Simulation summary

BaSnHfZrO₆ (Fmm2) | r2SCAN (remark: doubtful: it includes the strain energy of another functional's geometry) | formation energy referenced to the Pmm2 phases of BaSnZr₂O₆ and BaSnHf₂O₆: 0.413 meV atom⁻¹